r2SCAN meta-GGA gives BeHf5N3 (P3m1) a formation enthalpy of -1.30 eV per atom.